Calculated properties

orthorhombic Cu2S3 [Fdd2, orthorhombic], keeping the Ag2S3 lattice by rev-vdW-DF2 => calculated band gap 0.93 eV
rhombohedral Ga4C3 [R-3m, rhombohedral], +1.6% biaxial strain parallel to (0001) by HISS => calculated band gap 1.61 eV
L12 MnNi3, ε_[110] = +1%, uniaxial by HSE06 hybrid DFT => calculated band gap 0.00 eV [lab value: unstrained MnNi3 (ordered fcc, Pm-3m): band gap = 0 eV (metallic, no gap)]
Cu2InAlS4 [I-4] by r²SCAN+D3(BJ)-ATM => calculated band gap 1.22 eV